Calculated properties

AlTl2Cl9 (space group C2221) by r2SCAN -> density 3.30 g cm⁻³, energy above the convex hull of competing phases 30 meV per atom, cohesive energy per atom 2.77 eV/atom
delta2-molybdenum mononitride by r2SCAN -> density 9.17 g cm⁻³, cohesive energy per atom 5.69 eV/atom, electronic density of states at the Fermi level N(EF) 0.446 per eV per atom; vs experiment: MoN (hexagonal): density = 9.18 g/cm³ (theoretical density)
PtTe (space group P63/mmc) by r2SCAN -> density 12.24 g cm⁻³, energy above the convex hull of competing phases 195 meV per atom, cohesive energy per atom 4.16 eV/atom, electronic density of states at the Fermi level N(EF) 0.56 per eV per atom
KInS3H3 (space group R-3) by r2SCAN+rVV10 -> density 2.37 g cm⁻³, energy above the convex hull of competing phases 95 meV per atom, cohesive energy per atom 3.03 eV/atom
PtPdOs3Ru5 (space group R-3m) by HSE06+D3 -> density 17.16 g cm⁻³, energy above the convex hull of competing phases 10 meV per atom
MoWO6 (space group P3) by r2SCAN+U -> density 5.23 g cm⁻³, energy above the convex hull of competing phases 11 meV per atom
Co3Ta3Sb4 (space group I-43d) by r2SCAN+rVV10 -> density 11.78 g cm⁻³, energy above the convex hull of competing phases 253 meV per atom, cohesive energy per atom 5.16 eV/atom
PbWNbTi (space group I4/mmm) by r2SCAN -> density 11.12 g cm⁻³, cohesive energy per atom 5.49 eV/atom, electronic density of states at the Fermi level N(EF) 0.76 per eV per atom
NbGa4LiCs6S12 (space group C2) by r2SCAN -> density 3.38 g cm⁻³, energy above the convex hull of competing phases 9 meV per atom, cohesive energy per atom 3.78 eV/atom
CsIr2Si2 (space group I4/mmm) by r2SCAN+rVV10 -> density 8.05 g cm⁻³, cohesive energy per atom 5.59 eV/atom, electronic density of states at the Fermi level N(EF) 0.493 per eV per atom
Mg3Ni20As6 (space group Fm-3m) by r2SCAN -> density 7.72 g cm⁻³, energy above the convex hull of competing phases 67 meV per atom, cohesive energy per atom 4.15 eV/atom, electronic density of states at the Fermi level N(EF) 0.26 per eV per atom
MgLiB15C3N12 (space group P-3) by r2SCAN -> density 2.18 g cm⁻³, energy above the convex hull of competing phases 57 meV per atom, cohesive energy per atom 6.57 eV/atom
Ca2Ta2O7 (calcium pyrotantalate) (space group Fd-3m) by r2SCAN -> density 6.48 g cm⁻³, energy above the convex hull of competing phases 15 meV per atom, cohesive energy per atom 6.95 eV/atom
L10 NiPt (space group P4/mmm) by r2SCAN -> density 16.06 g cm⁻³, energy above the convex hull of competing phases -14 meV per atom, cohesive energy per atom 5.30 eV/atom, electronic density of states at the Fermi level N(EF) 1.01 per eV per atom
Hf3Sc3Hg2PbN5 (space group P3m1) by r2SCAN -> density 10.56 g cm⁻³, energy above the convex hull of competing phases 53 meV per atom, electronic density of states at the Fermi level N(EF) 0.34 per eV per atom
Al3InP4 (space group P-43m) by r2SCAN -> density 3.05 g cm⁻³, energy above the convex hull of competing phases 12 meV per atom, cohesive energy per atom 3.98 eV/atom
NdLaO3 (space group P3m1) by HSE06 -> density 6.93 g cm⁻³, energy above the convex hull of competing phases 25 meV per atom
Li8OS3 (space group I4/mmm) by r2SCAN -> density 1.74 g cm⁻³, energy above the convex hull of competing phases 81 meV per atom, cohesive energy per atom 3.57 eV/atom
ReAuN2 (space group P42/mmc) by r2SCAN -> density 11.00 g cm⁻³, energy above the convex hull of competing phases 402 meV per atom, cohesive energy per atom 4.77 eV/atom, electronic density of states at the Fermi level N(EF) 0.38 per eV per atom
CdMgP2S6 (space group C2) by r2SCAN+rVV10 -> density 3.05 g cm⁻³, energy above the convex hull of competing phases 0 meV per atom, cohesive energy per atom 3.59 eV/atom
PdPtSi (space group I-4m2) by r2SCAN -> density 11.88 g cm⁻³, energy above the convex hull of competing phases 30 meV per atom, cohesive energy per atom 5.53 eV/atom, electronic density of states at the Fermi level N(EF) 0.31 per eV per atom
NaLaTe2 (space group R-3m) by r2SCAN+rVV10 -> density 5.07 g cm⁻³, cohesive energy per atom 4.24 eV/atom
Na17BaMg18RhBi17 (space group Cm) by r2SCAN+rVV10 -> density 5.00 g cm⁻³, energy above the convex hull of competing phases 44 meV per atom, cohesive energy per atom 2.41 eV/atom, electronic density of states at the Fermi level N(EF) 0.04 per eV per atom
NiCo8Ta3 (space group P4/mmm) by r2SCAN -> density 12.53 g cm⁻³, cohesive energy per atom 5.64 eV/atom, electronic density of states at the Fermi level N(EF) 0.472 per eV per atom
AgTa35Te5Se5 (space group I4) by r2SCAN+rVV10 -> density 13.32 g cm⁻³, energy above the convex hull of competing phases 49 meV per atom, cohesive energy per atom 7.20 eV/atom, electronic density of states at the Fermi level N(EF) 0.64 per eV per atom
NaTl2CrF6 (space group Fm-3m) by r2SCAN+U -> density 6.66 g cm⁻³, energy above the convex hull of competing phases -38 meV per atom
Tl2Zr6N5 (space group P-3m1) by r2SCAN -> density 8.78 g cm⁻³, energy above the convex hull of competing phases 150 meV per atom, cohesive energy per atom 6.18 eV/atom, electronic density of states at the Fermi level N(EF) 0.40 per eV per atom
Zn4TeSe3 (space group P3m1) by r2SCAN+rVV10 -> density 5.45 g cm⁻³, energy above the convex hull of competing phases 28 meV per atom, cohesive energy per atom 2.89 eV/atom
NaTi5O4 (space group R3m) by r2SCAN+rVV10 -> density 4.75 g cm⁻³, energy above the convex hull of competing phases 46 meV per atom, cohesive energy per atom 6.00 eV/atom, electronic density of states at the Fermi level N(EF) 0.34 per eV per atom
SnIr2Te (space group P-6m2) by r2SCAN -> density 13.26 g cm⁻³, energy above the convex hull of competing phases 194 meV per atom, cohesive energy per atom 5.05 eV/atom, electronic density of states at the Fermi level N(EF) 0.55 per eV per atom
Pr2Si2C9 (space group P6/mmm) by r2SCAN+rVV10 -> density 4.46 g cm⁻³, energy above the convex hull of competing phases 29 meV per atom, electronic density of states at the Fermi level N(EF) 0.29 per eV per atom
NaBiO3 (sodium bismuthate(V)) (space group P-31c) by r2SCAN+rVV10 -> density 6.50 g cm⁻³, energy above the convex hull of competing phases 23 meV per atom, cohesive energy per atom 3.73 eV/atom; vs experiment: NaBiO3 (R-3): density = 6.5 g/cm³ (given as relative density)